DFT results

Task: estimate the RPBE//rev-vdW-DF2 result for the reaction Ru(C2H5)Cp(CO)2* → Ru(C2H5)(CO)2* + (Cp)* on Ru(0001) precovered with 7.5 NH per nm² (A = 1.59 nm²).
Answer: energy of the transition state relative to the gas-phase reactant 2.24 eV

Task: estimate the RPBE//rev-vdW-DF2 result for CH3CH2CH3* → CH3CH2CH2* + H* on Mo(111).
Answer: energy of the transition state relative to the gas-phase reactant 0.95 eV